DFT results

| compound | symmetry | case | method | remark | result |
|---|---|---|---|---|---|
| gas-phase dissociation HfPh(OMe)3⁻ → Hf(OMe)3⁻ + Ph | - | - | ωB97M-V//ωB97X-D3(BJ) | not checked against measurements; the ion is at best metastable | energy of dissociation at 0 K 3.10 eV |
| Si–N bond-breaking reaction between OH⁻ and a cluster mimicking silicon nitride (Si(NHSiH3)2(NH2)-NH2) under aqueous conditions | - | 3 additional explicit H₂O, etchant at 1 mol L⁻¹, associative reaction path | PBE0-D3(BJ)/SMD//B3LYP-D4 | this method missed its lab check | free energy of the pre-reaction complex with respect to the isolated reactants at 25 °C 25.4 kJ/mol; G(TS1) − G(separated reactants) for Si–O formation at 25 °C 62.4 kJ/mol; ΔG of the first intermediate (adduct) vs. separated reactants at 25 °C 40.4 kJ/mol; relative Gibbs energy of the adduct INT2 (25 °C, separated reactants as zero) 16.1 kJ/mol; free energy of the product complex with respect to the isolated reactants at 25 °C -40.8 kJ/mol |
| a-SiO2 (4.1 OH/nm²) | - | MoF6 adsorbed on a full inhibitor layer of acetylacetone (enol) (bound by Hacac → C5H7O2* + H*; 0.7 per nm²), supercell area of 1.45 nm² | transition-state theory on optB88-vdW//r2SCAN+rVV10 | not checked against measurements; one patch of a glass that a learned potential made; the slab has a lower form; with estimated vibrations | molecular desorption activation energy from the local Arrhenius slope at 400 °C 0.70 eV; log10 of the rate constant for non-dissociative desorption in s⁻¹ at 250 °C 8.5; log10 of the rate constant for non-dissociative desorption in s⁻¹ at 400 °C 10.1; log10 of the rate constant for non-dissociative desorption in s⁻¹ at 550 °C 11.0 |
| N_O defect in a-In-Ga-Zn-O with a cation ratio of In:Ga:Zn = 2:3:1 | - | O site originally coordinated by Ga (1.87 Å) and two In (2.12 and 2.14 Å) | r²SCAN | a learned potential made the glass; not checked against measurements, and a related check on crystals missed; a single hole may be bound too weakly; one site in one model | effective Hubbard correlation energy U of the defect -0.07 eV |
| oxygen vacancy in amorphous In–Ga–Zn–O (In:Ga:Zn = 1:1:4) | - | - | HSE06 (relaxed in HSE06) + transition-state theory with r2SCAN prefactors | a learned potential made the glass; not checked against measurements | σEa of the defect diffusion coefficient over samples, charge +2, 100 to 400 °C 0.14 eV |
| gas-phase electron-impact dissociative ionization e + TiClBr → TiCl⁺ + Br + 2e | - | - | PBE0-D3(BJ)//ωB97X-D3(BJ) | not checked against measurements | thermochemical threshold at 0 K 11.36 eV |
| Ru | P63/mmc, hexagonal | ⟨a⟩-type edge dislocation on the prismatic plane, b = 1/3⟨11-20⟩, line direction [0001], slip plane (1-100), dislocation dipole with 21 Å core separation | r2SCAN on PBEsol geometries | not checked against measurements | total dislocation energy per unit length, core plus elastic 2.177 eV/Å |
| the gas-phase dissociation TiOI⁻ → TiI + O⁻ | - | - | ωB97M-V//ωB97X-D3(BJ) | not checked against measurements; unsure, as CCSD(T) disagrees | energy of dissociation at 0 K 7.01 eV |